When tetragonal gamma-LiAlO₂(001) (7.8 Å thick film) is calculated with PET-MAD-S 1.6 (machine-learned potential), the γ_surf is 1.83 J m⁻². When MgAl(101̄0) (R3̄m, #166) (6.2 Å thick film) is calculated with EAM (force field), the γ_surf is 0.75 J m⁻². When SiO2 (amorphous) is measured, the mean surface energy is 0.26 J/m² (siloxane (Si-O-Si) surface). We ran Vashishta (force field) on alpha-cristobalite SiO₂(001) (8.8 Å thick film) and found that its γ_surf is 0.32 J m⁻². When ScAl₃N₄(010) (Cm, #8) (4.8 Å thick film) is calculated with GGA-PBE, the γ_surf is 1.81 J m⁻². We ran GGA-PBE on LaRu₂P₂(101) (I4/mmm, #139) (3.8 Å thick film) (remark: doubtful: it includes the strain energy of another functional's geometry) and found that its γ_surf is 1.55 J m⁻². When the (110) surface of rock-salt LiCl (Fm-3m) (10.7 Å film) is calculated with PET-OMat-S (machine-learned potential), the γ_surf is 0.30 J m⁻². When ZrTaN₂(010) (C2/m, #12) (7.6 Å thick film) is calculated with PET-MAD-S 1.6 (machine-learned potential), the γ_surf is 2.56 J m⁻². We ran rev-vdW-DF2 on IrPtSi₂(100) (Pmn2₁, #31) (3.5 Å thick film) and found that its γ_surf is 1.72 J m⁻². We ran revTPSS on AlP(0001) (R3̄m, #166) (13.2 Å thick film) and found that its γ_surf is 1.57 J m⁻². When Nb (Im-3m) is measured, the mean surface energy is 2.1 J/m² (high temperature, printed temperature unit doubtful). We ran SevenNet-0 (machine-learned potential) on bcc Nb(110) (7.0 Å thick film) and found that its γ_surf is 2.47 J m⁻². When the (10-10) surface of TaN (P63/mmc) (7.6 Å film) is calculated with DFT-LDA (remark: doubtful: it includes the strain energy of another functional's geometry), the γ_surf is 2.65 J m⁻². We ran PET-MAD-S 1.6 (machine-learned potential) on TiNbCN(110) (P4/mmm, #123) (8.8 Å thick film) and found that its γ_surf is 1.35 J m⁻². When TiC (Fm-3m) is measured, the mean surface energy is 1.19 J/m² (polycrystal). We ran MACE-MPA-0 (machine-learned potential) on B1 TiC(110) (4.6 Å thick film) and found that its γ_surf is 3.56 J m⁻². We ran GGA-PBEsol on the (001) surface of RbSO2F (P21/m) (13.6 Å film) and found that its γ_surf is 0.07 J m⁻². When MgCdZn₂O₄(010) (Amm2, #38) (4.0 Å thick film) is calculated with PET-MAD-S 1.6 (machine-learned potential), the γ_surf is 2.91 J m⁻². When the (010) surface of Ni2GeSi (Pmc21) (11.5 Å film) is calculated with GGA-PBE, the γ_surf is 1.90 J m⁻². We ran PET-OMat-S (machine-learned potential) on Ga₄AlAs₅(010) (Cm, #8) (8.0 Å thick film) and found that its γ_surf is 0.58 J m⁻². When Zr₃Ti₂VC₆(010) (C2/m, #12) (14.3 Å thick film) is calculated with PET-OMAD-S (machine-learned potential), the γ_surf is 3.35 J m⁻². When ScAlN₂(112̄0) (R3̄m, #166) (9.1 Å thick film) is calculated with GGA-PBEsol, the γ_surf is 2.81 J m⁻². We ran GGA-PBEsol on the (110) surface of Fe3NiB2 (Fmm2) (5.4 Å film) and found that its γ_surf is 2.93 J m⁻². When the (110) surface of ZrTiSi4 (F222) (8.5 Å film) is calculated with GGA-PBEsol, the γ_surf is 2.26 J m⁻². We ran GGA-PBE on the (110) surface of MgZnO2 (P4/mmm) (4.3 Å film) and found that its γ_surf is 0.70 J m⁻². We ran GGA-PBEsol on NaBiSSe(112̄0) (R3m, #160) (8.2 Å thick film) and found that its γ_surf is 0.44 J m⁻². We ran GGA-PBE on Mg₂Cd₃SeTe₄(010) (Cm, #8) (4.6 Å thick film) and found that its γ_surf is 0.22 J m⁻². We ran GGA-PBE on CsCNS(100) (Pnma, #62) (4.1 Å thick film) and found that its γ_surf is 0.07 J m⁻². We ran r²SCAN on Mg₄ZnO₅(100) (C2/m, #12) (17.2 Å thick film) and found that its γ_surf is 3.35 J m⁻². When LaNi₂As₂(100) (P4/nmm, #129) (8.4 Å thick film) is calculated with GGA-PBEsol, the γ_surf is 1.16 J m⁻². We ran GGA-PBEsol on NbVO₅(010) (Cm, #8) (3.7 Å thick film) and found that its γ_surf is 0.51 J m⁻². When the (111) surface of PtAg3 (Pm-3m) (4.6 Å film) is calculated with PET-OMat-S (machine-learned potential), the γ_surf is 0.94 J m⁻². When Pb₂SnS₂Se(112̄0) (P3m1, #156) (4.3 Å thick film) is calculated with WC (remark: doubtful: it includes the strain energy of another functional's geometry), the γ_surf is 0.32 J m⁻². When Y₃Ru(010) (Pnma, #62) (4.5 Å thick film) is calculated with PET-OMat-S (machine-learned potential), the γ_surf is 0.84 J m⁻². When InGaNAs(112̄0) (P3m1, #156) (3.7 Å thick film) is calculated with PET-MAD-S 1.6 (machine-learned potential), the γ_surf is 0.48 J m⁻².